Crystal & System & Theory & Remark & Elastic constant C44 [GPa] & Elastic constant C55 [GPa] & Elastic constant C66 [GPa] \\
\hline
ZrO2:(Ge,Ce) in the polar Pca2₁ phase, on 3.12% and 3.12% of cation sites respectively & stress-free, one quasi-random Zr30GeCeO64 cell, single domain, axis 1 the long one and 3 along the polarization as counted from fluorite & r2SCAN+rVV10 & not checked against measurements & 82 & 78 & 113 \\
polar orthorhombic (Pca21) Hf0.5Zr0.5O2 with La on 9.38% of the cation sites and V on 9.38% of the cation sites & stress-free, one quasi-random Hf13Zr13La3V3O64 cell, single domain, axis 1 the long one and 3 along the polarization as counted from fluorite & r²SCAN & not checked against measurements; the polar phase is strongly distorted & 63 & 13 & 61 \\
Hf0.5Zr0.5O2:(La,Mo) in the polar Pca2₁ phase, on 12.5% and 6.25% of cation sites respectively & stress-free, one quasi-random Hf13Zr13La4Mo2O64 cell, single domain, axis 1 the long one and 3 along the polarization as counted from fluorite & GGA-PBEsol & not checked against measurements & 67 & 53 & 89 \\